DFT results

* TaMoS2Se2, freestanding sheet, +1% uniaxial strain along a shortest lattice vector: BEEF-vdW D(E) averaged from about 0.2 eV below to about 0.2 eV above E_F 0.544 states/eV per atom, energy relative to the unstrained structure 1.028 meV per atom, uniaxial membrane stress (negative in compression) 1.014 N/m
* Ca2CrI6 [No. 162], at 1 GPa: PBEsol+SOC D(E) averaged from about 0.2 eV below to about 0.2 eV above E_F 0.511 states/eV per atom, maximum spin magnetic moment on a single atom 3.666 Bohr magnetons, maximum absolute m_orb over all atomic sites 0.039 Bohr magnetons
* Zr2WSi2 [No. 127]: TM D(E) averaged from about 0.2 eV below to about 0.2 eV above E_F 0.321 states/eV per atom
* Ta2Pd4Cu3 [No. 12]: LDA D(E) averaged from about 0.2 eV below to about 0.2 eV above E_F 0.284 states/eV per atom
* CoNi3GeSi3 [No. 6], on the lattice of CoPt3GeSi3: GGA-PBEsol D(E) averaged from about 0.2 eV below to about 0.2 eV above E_F 0.402 states/eV per atom
* Ti5Nb4Ir [P4/mmm]: r2SCAN-L D(E) averaged from about 0.2 eV below to about 0.2 eV above E_F 1.570 states/eV per atom
* Fe3In [No. 223], on the lattice of Fe3Cd: r²SCAN D(E) averaged from about 0.2 eV below to about 0.2 eV above E_F 0.614 states/eV per atom, spin polarization P close to the Fermi level -35.00 %, maximum spin magnetic moment on a single atom 2.798 Bohr magnetons
* Cu6InSn [No. 187], +1.5% biaxial strain in the (0001) plane: r²SCAN D(E) averaged from about 0.2 eV below to about 0.2 eV above E_F 0.300 states/eV per atom, energy relative to the unstrained structure 3.103 meV per atom, average in-plane stress (σ_xx + σ_yy)/2 (tensile > 0) 2.550 GPa
* Na2FeRuS6 [No. 148]: TM D(E) averaged from about 0.2 eV below to about 0.2 eV above E_F 0.732 states/eV per atom, spin polarization P close to the Fermi level 8.44 %, maximum spin magnetic moment on a single atom 1.887 Bohr magnetons
* VNi7Ge2 [No. 139]: GGA-PBEsol D(E) averaged from about 0.2 eV below to about 0.2 eV above E_F 0.443 states/eV per atom
* In2AlP2Sb [P-3m1]: SCAN D(E) averaged from about 0.2 eV below to about 0.2 eV above E_F 0.360 states/eV per atom
* germanium selenide [No. 221]: rSCAN D(E) averaged from about 0.2 eV below to about 0.2 eV above E_F 0.559 states/eV per atom, mean magnitude of the group velocity on the Fermi surface 7.424 10⁵ m/s
* Sc3Ni2Ag [No. 123]: mBEEF D(E) averaged from about 0.2 eV below to about 0.2 eV above E_F 0.684 states/eV per atom
* Rb2WClI2Br3 [No. 42]: vdW-DF3-opt1 D(E) averaged from about 0.2 eV below to about 0.2 eV above E_F 1.200 states/eV per atom
* Ti4PtCu3 [Pmm2]: MGGAC D(E) averaged from about 0.2 eV below to about 0.2 eV above E_F 0.563 states/eV per atom
* TaNbRuCo3 [R3m]: MS1 D(E) averaged from about 0.2 eV below to about 0.2 eV above E_F 0.878 states/eV per atom, spin polarization P close to the Fermi level 12.37 %, maximum spin magnetic moment on a single atom 1.373 Bohr magnetons
* UFe2Si2 [I4/mmm]: optB88-vdW (remark: doubtful: the cell isn't fully relaxed) D(E) averaged from about 0.2 eV below to about 0.2 eV above E_F 0.937 states/eV per atom, spin polarization P close to the Fermi level 24.35 %, maximum spin magnetic moment on a single atom 1.234 Bohr magnetons
* Ta7Cr [No. 139], on the lattice of V7Cr: HSE D(E) averaged from about 0.2 eV below to about 0.2 eV above E_F 0.725 states/eV per atom
* NiPt3Se4 [No. 69]: SCAN D(E) averaged from about 0.2 eV below to about 0.2 eV above E_F 0.227 states/eV per atom
* CuZr [Pm-3m]: GGA-PBEsol D(E) averaged from about 0.2 eV below to about 0.2 eV above E_F 1.347 states/eV per atom, mean magnitude of the group velocity on the Fermi surface 3.072 10⁵ m/s
* Sr2Pt4AgBi3 [No. 115]: r²SCAN D(E) averaged from about 0.2 eV below to about 0.2 eV above E_F 0.414 states/eV per atom
* W4IrPt3 [No. 42], -1.6% uniaxial strain along [010]: r²SCAN D(E) averaged from about 0.2 eV below to about 0.2 eV above E_F 0.482 states/eV per atom, energy relative to the unstrained structure 7.164 meV per atom, uniaxial stress (+ tensile, − compressive) -9.399 GPa
* Sc2GeN [P63/mmc]: GGA-PBEsol D(E) averaged from about 0.2 eV below to about 0.2 eV above E_F 0.296 states/eV per atom
* WMo3 [No. 10], +0.75% uniaxial strain along [001]: BLYP D(E) averaged from about 0.2 eV below to about 0.2 eV above E_F 0.628 states/eV per atom, mean magnitude of the group velocity on the Fermi surface 6.985 10⁵ m/s
* Hf2Rh3 [No. 139]: GGA-PBEsol D(E) averaged from about 0.2 eV below to about 0.2 eV above E_F 0.602 states/eV per atom
* KCoBr3 [P63/mmc], spins ferromagnetic: LDA D(E) averaged from about 0.2 eV below to about 0.2 eV above E_F 0.993 states/eV per atom, spin polarization P close to the Fermi level -94.92 %, maximum spin magnetic moment on a single atom 2.403 Bohr magnetons
* Zr2PdMn3Al2 [No. 156], no spin: MS0 D(E) averaged from about 0.2 eV below to about 0.2 eV above E_F 0.791 states/eV per atom
* Nb8Fe [No. 69], at 4 GPa: GGA-PBEsol D(E) averaged from about 0.2 eV below to about 0.2 eV above E_F 0.947 states/eV per atom
* MgHfPd2 [No. 65]: r²SCAN D(E) averaged from about 0.2 eV below to about 0.2 eV above E_F 0.493 states/eV per atom
* Zr3Ga4 [No. 71], +1% biaxial strain in the (001) plane: r²SCAN D(E) averaged from about 0.2 eV below to about 0.2 eV above E_F 0.425 states/eV per atom, energy relative to the unstrained structure 2.788 meV per atom, average in-plane stress (σ_xx + σ_yy)/2 (tensile > 0) 2.489 GPa
* Cu4ZnPb [No. 2], on the lattice of Cu4ZnGe: SOGGA11 D(E) averaged from about 0.2 eV below to about 0.2 eV above E_F 0.255 states/eV per atom
* TiPdAu6 [No. 12], +1% uniaxial strain along [100]: r²SCAN D(E) averaged from about 0.2 eV below to about 0.2 eV above E_F 0.564 states/eV per atom, energy relative to the unstrained structure 0.438 meV per atom, uniaxial stress (+ tensile, − compressive) 0.760 GPa